Computed values

When Zr5Sn2Si in I4/mcm is calculated with r²SCAN, the E_f is -0.7 eV atom⁻¹.
When monoclinic Cl8In2Mn3 in C2/m, no. 12 is calculated with r2SCAN+rVV10, the average volume per atom is 27 Å3/atom.
When the (111) surface of GdPd6Sn in Fm-3m is calculated with RPBE, the DFT-RPBE adsorption energy E_ads of H is -0.51 eV, the DFT-RPBE adsorption energy E_ads of O is 0.39 eV and the ΔE_H* − ΔE_O* (RPBE) is -0.91 eV.
When rhombohedral Ge3O14TiY4 in R-3m, no. 166 is calculated with G₀W₀@r2SCAN (with r2SCAN's spin-orbit coupling added), the theoretical minimum direct band gap (G0W0+SOC) is 5.38 eV and the theoretical offset of the smallest direct gap above the band gap in G0W0 with SOC is 0.21 eV.
When rhombohedral CaMgN4Zr2 in R3m, no. 160 is calculated with r²SCAN, the G is 73 GPa and the Young modulus is 191 GPa.
When monoclinic In2LaNi2 in C2/m, no. 12 is calculated with PBEsol, the G is 30 GPa and the Young modulus is 81 GPa.
We ran HSE06 on SnSi2O6 in C2/c and found that its theoretical band gap Eg is 5.3 eV.
We ran r2SCAN+rVV10 on a neutral Te vacancy in Al2SbTe in P-3m1 and found that its net moment change per monovacancy (ΔM_vac) is 0.74 μ_B.
We ran r²SCAN on tetragonal Ni19Ta4Te2Ti3 in P-4m2, no. 115 and found that its net magnetization is 0.0 μB/atom.
We ran r2SCAN, quasi-harmonic to first order on trigonal CaMn2P2 in P-3m1, no. 164 and found that its average linear CTE at 300 K (r2SCAN) is 12.0 ppm/K, its linear thermal expansivity α averaged from 300 K to 1000 K using the r2SCAN meta-GGA is 12.8 ppm/K, its average Grüneisen parameter at 300 K (r2SCAN) is 1.18, its r2SCAN thermal pressure coefficient at 300 K is 2.27 MPa/K, its axial thermal expansivity along a at T = 300 K from r²SCAN is 10.8 ppm/K and its linear thermal expansion coefficient along the b axis at 300 K (r2SCAN) is 10.8 ppm/K.
We ran r²SCAN on AuVO4 in C2/c and found that its E_f is -1.5 eV atom⁻¹.
We ran r²SCAN on SrLaAlGeO6 in F-43m and found that its net magnetization is 0.0 μB/atom.